Computed values

band alignment (HSE06, as a correction to r2SCAN) gives rhombohedral Al2LuLaO6(11-20) surface (R3) (against: SiC) a ΔEc vs cubic SiC (HSE06) of 3.55 eV, a HSE06 hole injection barrier from cubic SiC of 0.98 eV and a HSE06 barrier height min(Φe, Φh) from SiC (cubic) of 0.98 eV.